{"compound": "gas-phase reaction GaMe2(iPr) → GaHMe2 + propene", "method": "transition-state theory on CCSD(T)//PBE0-D3(BJ)", "remark": "not checked against measurements", "log10 of the high-pressure-limit rate constant in s⁻¹ at 300 °C": -0.9, "log10 of the high-pressure-limit rate constant in s⁻¹ at 400 °C": 1.2}
{"compound": "gas-phase reaction AlMe2Et → AlHMe2 + C2H4", "method": "transition-state theory on PBE0-D3(BJ)", "remark": "not checked against measurements; the saddle lies below the separated products", "log10 of the high-pressure-limit rate constant in s⁻¹ at 200 °C": -2.0, "log10 of the high-pressure-limit rate constant in s⁻¹ at 300 °C": 0.5, "log10 of the high-pressure-limit rate constant in s⁻¹ at 400 °C": 2.3}